Calculated properties

[DFT (PBE)] K3AgCr2O8 in P-3m1, +2.25% [0001]/[1-100] shear strain: ⟨dNN⟩ = 1.942 angstrom, minimum first-shell distance around Ag = 2.397 angstrom, distance from Ag to its farthest first-shell neighbor = 2.457 angstrom
[DFT (PBE)] TaVN2 in P-6, +1.5% uniaxial strain along [0001], other dimensions held: ⟨dNN⟩ = 2.051 angstrom, minimum first-shell distance around N = 2.022 angstrom, distance from N to its farthest first-shell neighbor = 2.140 angstrom
[DFT (PBEsol)] HfZr3Nb2N6 in P3m1, +1% biaxial strain in the (0001) plane, other dimensions held: ⟨dNN⟩ = 2.248 angstrom, minimum first-shell distance around Hf = 2.246 angstrom, distance from Hf to its farthest first-shell neighbor = 2.246 angstrom
[DFT (PBE)] Ga2Al3BAs6 in P3m1, +0.75% shear strain between [11-20] and [1-100]: ⟨dNN⟩ = 2.386 angstrom, minimum first-shell distance around Al = 2.445 angstrom, distance from Al to its farthest first-shell neighbor = 2.503 angstrom
[DFT (PBE)] InAsS4, sheet, isotropic in-plane strain of +1%: ⟨dNN⟩ = 2.463 angstrom, z_max − z_min of the atomic positions = 2.885 angstrom, minimum first-shell distance around As = 2.402 angstrom, distance from As to its farthest first-shell neighbor = 2.481 angstrom
[DFT (PBEsol)] GaTe, sheet, uniaxially strained in-plane by +2%, normal to a shortest lattice vector: ⟨dNN⟩ = 2.553 angstrom, z_max − z_min of the atomic positions = 4.960 angstrom, minimum first-shell distance around Te = 2.669 angstrom, distance from Te to its farthest first-shell neighbor = 2.682 angstrom, in-plane strain perpendicular to the loading direction = -0.397 %
[DFT (PBEsol)] cubic Li2S, +2% biaxial (001) strain at constant perpendicular cell length: ⟨dNN⟩ = 2.481 angstrom, minimum first-shell distance around S = 2.481 angstrom, distance from S to its farthest first-shell neighbor = 2.481 angstrom
[DFT (PBEsol)] Ba2ZnH6 in I4/mmm, constrained to the Pb2ZnH6 lattice: ⟨dNN⟩ = 2.077 angstrom, avg. NN distance at the Ba site (8 neighbors) = 2.522 angstrom
[PBE+D3(BJ)] InNbP2Cl2 in P2/m, on the lattice of InNbP2Br2: ⟨dNN⟩ = 2.511 angstrom, avg. NN distance at the Cl site (2 neighbors) = 2.536 angstrom
[DFT (PBEsol)] BaSrRu2O6 in Amm2, +2.4% axial strain along [100] at fixed cross-section: ⟨dNN⟩ = 2.127 angstrom, minimum first-shell distance around Sr = 2.552 angstrom, distance from Sr to its farthest first-shell neighbor = 2.634 angstrom
[DFT (PBEsol)] Na2VMoO4 in C2/m, +3% biaxial (010) strain at constant perpendicular cell length (remark: doubtful): ⟨dNN⟩ = 2.140 angstrom, minimum first-shell distance around Mo = 2.109 angstrom, distance from Mo to its farthest first-shell neighbor = 2.121 angstrom
[DFT (PBEsol)] Sc2PbSnO6 in R3, +6.75% [1-100]/[11-20] shear strain: ⟨dNN⟩ = 2.087 angstrom, minimum first-shell distance around Sc = 2.019 angstrom, distance from Sc to its farthest first-shell neighbor = 2.283 angstrom
[DFT (PBEsol)] Sb2AlP3 in Cc, constrained to the In2AlP3 lattice: ⟨dNN⟩ = 2.454 angstrom, avg. NN distance at the Sb site (4 neighbors) = 2.690 angstrom
[r2SCAN meta-GGA] HAuO2 in Pmn21, constrained to the HInO2 lattice: ⟨dNN⟩ = 1.388 angstrom, avg. NN distance at the Au site (6 neighbors) = 2.210 angstrom
[DFT-LDA] ScNbO4 in P-4m2, constrained to the YNbO4 lattice (remark: doubtful): ⟨dNN⟩ = 2.015 angstrom
[DFT (PBEsol)] MnHg in P4/mmm, constrained to the PdHg lattice: ⟨dNN⟩ = 2.838 angstrom, avg. NN distance at the Mn site (12 neighbors) = 2.900 angstrom
[DFT (PBE)] B1 LiF, +1% axial strain along [001] at fixed cross-section: ⟨dNN⟩ = 2.030 angstrom, minimum first-shell distance around Li = 2.030 angstrom, distance from Li to its farthest first-shell neighbor = 2.050 angstrom
[DFT (PBE)] CdZnSeTe in R3m, constrained to the HgZnSeTe lattice: ⟨dNN⟩ = 2.648 angstrom, avg. NN distance at the Cd site (4 neighbors) = 2.767 angstrom
[DFT (PBEsol)] ordered Sn0.5Si0.5O2 in Cmmm, +6.75% [100]/[010] shear strain: ⟨dNN⟩ = 1.841 angstrom, minimum first-shell distance around Sn = 2.021 angstrom, distance from Sn to its farthest first-shell neighbor = 2.085 angstrom
[DFT (PBE)] Sn3C2Ge in I-4m2, +1.5% uniaxial strain along [110], other dimensions held: ⟨dNN⟩ = 2.327 angstrom, minimum first-shell distance around Sn = 2.267 angstrom, distance from Sn to its farthest first-shell neighbor = 2.582 angstrom
[DFT (PBE)] t-ZrO2, +3% biaxial (110) strain at constant perpendicular cell length: ⟨dNN⟩ = 2.083 angstrom, minimum first-shell distance around Zr = 2.083 angstrom, distance from Zr to its farthest first-shell neighbor = 2.083 angstrom
[DFT (PBEsol)] Nb2S3Se, sheet: ⟨dNN⟩ = 2.477 angstrom, z_max − z_min of the atomic positions = 3.278 angstrom, lattice parameter along the a axis = 3.332 angstrom, length of lattice vector b = 5.772 angstrom, avg. NN distance at the Nb site (6 neighbors) = 2.492 angstrom
[DFT (PBE)] TbCoGa5 in P4/mmm, +3.6% biaxial (100) strain at constant perpendicular cell length: ⟨dNN⟩ = 2.672 angstrom, minimum first-shell distance around Co = 2.496 angstrom, distance from Co to its farthest first-shell neighbor = 2.559 angstrom
[DFT (PBEsol)] LiSbS2 in C2/c, +1% biaxial (100) strain at constant perpendicular cell length: ⟨dNN⟩ = 2.602 angstrom, minimum first-shell distance around Li = 2.672 angstrom, distance from Li to its farthest first-shell neighbor = 2.758 angstrom